formula  space group  method  result
orthorhombic La3Ag3In8  Immm, orthorhombic  r²SCAN  unscreened Drude plasma frequency ħω_p 2.35 eV; minimum Drude plasma frequency over polarization directions 1.93 eV; lowest plasmon energy ħω_pl 11.33 eV; Q_LSP (−ε′/ε″) at 633 nm 0.16; fraction of incident sunlight absorbed by an opaque specimen 38 %; luminous transmittance of a 10 nm thick film 19 %
HfZr3Rh2  P4mm  r²SCAN  unscreened Drude plasma frequency ħω_p 3.99 eV; minimum Drude plasma frequency over polarization directions 3.42 eV; lowest plasmon energy ħω_pl 13.24 eV; fraction of incident sunlight absorbed by an opaque specimen 40 %; luminous transmittance of a 10 nm thick film 17 %; bandwidth of hyperbolic dispersion 0.00 eV
tetragonal NiZnGa4  P4/mcc, tetragonal  r²SCAN  unscreened Drude plasma frequency ħω_p 7.60 eV; minimum Drude plasma frequency over polarization directions 7.50 eV; lowest plasmon energy ħω_pl 14.98 eV; Q_LSP (−ε′/ε″) at 633 nm 0.68; fraction of incident sunlight absorbed by an opaque specimen 23 %; luminous transmittance of a 10 nm thick film 13 %
skutterudite NdRu4Sb12  -  r²SCAN  unscreened Drude plasma frequency ħω_p 1.76 eV; lowest plasmon energy ħω_pl 16.26 eV; fraction of incident sunlight absorbed by an opaque specimen 50 %; luminous transmittance of a 10 nm thick film 19 %; interband ε_2 averaged over 800–2500 nm 12